monoclinic Nb24ScLa7O72 (space group Cm, #8) by HSE06 -> calculated band gap in the presence of spin-orbit coupling 3.39 eV
tetragonal InAu7Sr20O32 (space group I-42m, #121) by r²SCANh -> calculated band gap in the presence of spin-orbit coupling 2.78 eV, density 6.92 g/cm^3, signed distance to the hull of all other phases (positive above) 21 meV atom⁻¹
Ag7CuZn16B8O32 (space group I-42m) by r²SCANh -> calculated band gap in the presence of spin-orbit coupling 0.95 eV, density 6.24 g/cm^3, signed distance to the hull of all other phases (positive above) 59 meV atom⁻¹
triclinic Cs8Mg4CrO4(SeO4)7·24H2O (space group P1, #1) by HSE06 -> calculated band gap in the presence of spin-orbit coupling 4.84 eV
triclinic Al15Ag16SbSe8S24 (space group P1, #1) by r²SCANh -> calculated band gap in the presence of spin-orbit coupling 2.39 eV, density 4.26 g/cm^3, signed distance to the hull of all other phases (positive above) 28 meV atom⁻¹
monoclinic ordered Sr0.25Ca1.75Zr3O8 (space group Cm, #8) by HSE06 -> calculated band gap in the presence of spin-orbit coupling 5.41 eV
monoclinic Nb8TlLi23O32 (space group Cm, #8) by HSE06 -> calculated band gap in the presence of spin-orbit coupling 3.52 eV, density 4.23 g/cm^3, signed distance to the hull of all other phases (positive above) 51 meV atom⁻¹
tetragonal Bi16O25 (space group I-42m, #121) by HSE06 -> calculated band gap in the presence of spin-orbit coupling 0.59 eV, density 8.95 g/cm^3, signed distance to the hull of all other phases (positive above) 61 meV atom⁻¹
triclinic Ga7Si8AsO28 (space group P1, #1) by HSE06 -> calculated band gap in the presence of spin-orbit coupling 4.72 eV
rhombohedral In31AsO48 (space group R3, #146) by r²SCANh -> calculated band gap in the presence of spin-orbit coupling 1.40 eV, density 7.23 g/cm^3, signed distance to the hull of all other phases (positive above) 41 meV atom⁻¹
LuY3In4(AsO4)8 (space group I-42m) by B3LYP -> calculated band gap in the presence of spin-orbit coupling 4.52 eV, density 5.40 g/cm^3, signed distance to the hull of all other phases (positive above) 40 meV atom⁻¹
Ag8GaAl7O16 (space group P1) by r²SCANh -> calculated band gap in the presence of spin-orbit coupling 2.02 eV, density 5.59 g/cm^3, signed distance to the hull of all other phases (positive above) 69 meV atom⁻¹
tetragonal Ga7ScAg16B8Se32 (space group I-4, #82) by HSE06 -> calculated band gap in the presence of spin-orbit coupling 1.93 eV, density 5.68 g/cm^3, signed distance to the hull of all other phases (positive above) 34 meV atom⁻¹
Ba12Sr4ZrTi15O48 (space group R3m) by r²SCANh -> calculated band gap in the presence of spin-orbit coupling 3.61 eV, density 5.82 g/cm^3, signed distance to the hull of all other phases (positive above) 7 meV atom⁻¹
Tl8ZrTi7W8O40F8 (space group Cm) by r²SCANh -> calculated band gap in the presence of spin-orbit coupling 4.12 eV, density 6.55 g/cm^3, signed distance to the hull of all other phases (positive above) 31 meV atom⁻¹
monoclinic Mo7ZrS16 (space group Cm, #8) by HSE06 -> calculated band gap in the presence of spin-orbit coupling 0.06 eV
NaAg7Mg16Al8Te32 (space group I-42m) by HSEsol -> calculated band gap in the presence of spin-orbit coupling 2.43 eV, density 4.48 g/cm^3, signed distance to the hull of all other phases (positive above) 8 meV atom⁻¹
cubic Ga16PN15 (space group Im-3m, #229) by r²SCANh -> calculated band gap in the presence of spin-orbit coupling 0.70 eV, density 7.23 g/cm^3, signed distance to the hull of all other phases (positive above) 580 meV atom⁻¹
tetragonal Sn7HfBa24O40 (space group I-4m2, #119) by HSE06 -> calculated band gap in the presence of spin-orbit coupling 3.02 eV, density 6.16 g/cm^3, signed distance to the hull of all other phases (positive above) 110 meV atom⁻¹
Ba8Sr7MgTi16O48 (space group I4/mmm) by r²SCANh -> calculated band gap in the presence of spin-orbit coupling 3.06 eV, density 5.58 g/cm^3, signed distance to the hull of all other phases (positive above) 37 meV atom⁻¹
Ag8BiGa7O16 (space group C2/m) by r²SCANh -> calculated band gap in the presence of spin-orbit coupling 1.97 eV, density 7.51 g/cm^3, signed distance to the hull of all other phases (positive above) 53 meV atom⁻¹
La17LuBi6O36 (space group P1) by r²SCANh -> calculated band gap in the presence of spin-orbit coupling 3.43 eV, density 6.77 g/cm^3, signed distance to the hull of all other phases (positive above) 72 meV atom⁻¹
AgCu7Ga8O16 (space group C2/m) by r²SCANh -> calculated band gap in the presence of spin-orbit coupling 2.08 eV, density 6.48 g/cm^3, signed distance to the hull of all other phases (positive above) 15 meV atom⁻¹
triclinic Ga7Gd8BO24 (space group P-1, #2) by HSE06 -> calculated band gap in the presence of spin-orbit coupling 5.16 eV